Simulation summary

Cu₂MgGeTe₄ (I-42m, no. 121) by r2SCAN+rVV10 → κph,a (300 K, r2SCAN BTE) 6.68 W m⁻¹ K⁻¹, κph(300 K) parallel to b from the Peierls–Boltzmann equation at the r²SCAN level 6.68 W m⁻¹ K⁻¹, lattice thermal conductivity along the c axis at 300 K (BTE, r2SCAN) 5.22 W m⁻¹ K⁻¹, phonon MFP at 50% of cumulative κL at 300 K from the Boltzmann transport equation with r2SCAN 93.8 nm, isotopically pure average lattice thermal conductivity at 300 K (r2SCAN, BTE) 6.31 W m⁻¹ K⁻¹, r2SCAN BTE 4ph share of heat-carrying phonon scattering at T = 300 K 18.0 %
Y₂BeAlBO₇ (P2₁, no. 4) by r²SCAN → κph,a (300 K, r2SCAN BTE) 6.11 W m⁻¹ K⁻¹, κph(300 K) parallel to b from the Peierls–Boltzmann equation at the r²SCAN level 5.84 W m⁻¹ K⁻¹, lattice thermal conductivity along the c axis at 300 K (BTE, r2SCAN) 5.25 W m⁻¹ K⁻¹, phonon MFP at 50% of cumulative κL at 300 K from the Boltzmann transport equation with r2SCAN 64.0 nm, isotopically pure average lattice thermal conductivity at 300 K (r2SCAN, BTE) 5.75 W m⁻¹ K⁻¹, r2SCAN BTE 4ph share of heat-carrying phonon scattering at T = 300 K 5.8 %
In5SnAs3Te (P1) by r2SCAN+rVV10 (remark: without scattering by electrons) → κph,a (300 K, r2SCAN BTE) 6.54 W m⁻¹ K⁻¹, κph(300 K) parallel to b from the Peierls–Boltzmann equation at the r²SCAN level 6.49 W m⁻¹ K⁻¹, lattice thermal conductivity along the c axis at 300 K (BTE, r2SCAN) 6.46 W m⁻¹ K⁻¹, isotopically pure average lattice thermal conductivity at 300 K (r2SCAN, BTE) 6.49 W m⁻¹ K⁻¹, max. principal κL (300 K, BTE, r2SCAN) 6.60 W m⁻¹ K⁻¹
La₃ZnRhS₇ (P6₃, no. 173) by r²SCAN → κph,a (300 K, r2SCAN BTE) 1.20 W m⁻¹ K⁻¹, κph(300 K) parallel to b from the Peierls–Boltzmann equation at the r²SCAN level 1.20 W m⁻¹ K⁻¹, lattice thermal conductivity along the c axis at 300 K (BTE, r2SCAN) 3.45 W m⁻¹ K⁻¹, phonon MFP at 50% of cumulative κL at 300 K from the Boltzmann transport equation with r2SCAN 32.1 nm, isotopically pure average lattice thermal conductivity at 300 K (r2SCAN, BTE) 1.97 W m⁻¹ K⁻¹, r2SCAN BTE 4ph share of heat-carrying phonon scattering at T = 300 K 4.8 %
Sr₃Sn₂O₇ (Cmc2₁, no. 36) by r²SCAN → κph,a (300 K, r2SCAN BTE) 2.05 W m⁻¹ K⁻¹, κph(300 K) parallel to b from the Peierls–Boltzmann equation at the r²SCAN level 2.51 W m⁻¹ K⁻¹, lattice thermal conductivity along the c axis at 300 K (BTE, r2SCAN) 2.78 W m⁻¹ K⁻¹, phonon MFP at 50% of cumulative κL at 300 K from the Boltzmann transport equation with r2SCAN 26.3 nm, isotopically pure average lattice thermal conductivity at 300 K (r2SCAN, BTE) 2.45 W m⁻¹ K⁻¹, r2SCAN BTE 4ph share of heat-carrying phonon scattering at T = 300 K 13.5 %
ordered AlSb₀.₁₂₅As₀.₈₇₅ (F-43m, no. 216) by r²SCAN → κph,a (300 K, r2SCAN BTE) 56.69 W m⁻¹ K⁻¹, κph(300 K) parallel to b from the Peierls–Boltzmann equation at the r²SCAN level 56.69 W m⁻¹ K⁻¹, lattice thermal conductivity along the c axis at 300 K (BTE, r2SCAN) 56.69 W m⁻¹ K⁻¹, phonon MFP at 50% of cumulative κL at 300 K from the Boltzmann transport equation with r2SCAN 423.1 nm, isotopically pure average lattice thermal conductivity at 300 K (r2SCAN, BTE) 57.32 W m⁻¹ K⁻¹, r2SCAN BTE 4ph share of heat-carrying phonon scattering at T = 300 K 13.2 %
SrMg5Sb4 (P-3m1) by r2SCAN+rVV10 → κph,a (300 K, r2SCAN BTE) 1.48 W m⁻¹ K⁻¹, κph(300 K) parallel to b from the Peierls–Boltzmann equation at the r²SCAN level 1.48 W m⁻¹ K⁻¹, lattice thermal conductivity along the c axis at 300 K (BTE, r2SCAN) 1.63 W m⁻¹ K⁻¹, phonon MFP at 50% of cumulative κL at 300 K from the Boltzmann transport equation with r2SCAN 9.7 nm, isotopically pure average lattice thermal conductivity at 300 K (r2SCAN, BTE) 1.55 W m⁻¹ K⁻¹, r2SCAN BTE 4ph share of heat-carrying phonon scattering at T = 300 K 14.0 %
stannite Cu₂ZnGeS₄ by r2SCAN+rVV10 → κph,a (300 K, r2SCAN BTE) 10.76 W m⁻¹ K⁻¹, κph(300 K) parallel to b from the Peierls–Boltzmann equation at the r²SCAN level 10.76 W m⁻¹ K⁻¹, lattice thermal conductivity along the c axis at 300 K (BTE, r2SCAN) 9.32 W m⁻¹ K⁻¹, phonon MFP at 50% of cumulative κL at 300 K from the Boltzmann transport equation with r2SCAN 168.5 nm, isotopically pure average lattice thermal conductivity at 300 K (r2SCAN, BTE) 10.42 W m⁻¹ K⁻¹, r2SCAN BTE 4ph share of heat-carrying phonon scattering at T = 300 K 15.0 %